Computed values

When the reaction Ru(EtCp)2(g) + 7 N2H4(g) → Ru(s) + 14 HCN(g) + 16 H2(g) is calculated with ωB97M-V with measured sublimation enthalpies (remark: this method missed its lab check), the ΔrH(298 K) is 12.86 eV. When the gas-phase insertion Al(CH3CH(CH3)O)(CH3)2 + SiCl2 → Al(CH3CH(CH3)O)(SiCl2CH3)(CH3) is calculated with ωB97M-V//ωB97X-D3(BJ), the ΔrH(298 K) is -142.8 kJ/mol, the reaction free energy ΔG at 100 °C and 1 bar is -71.6 kJ/mol, the reaction free energy ΔG at 200 °C and 1 bar is -51.8 kJ/mol, the reaction free energy ΔG at 300 °C and 1 bar is -32.1 kJ/mol and the reaction free energy ΔG at 400 °C and 1 bar is -12.4 kJ/mol.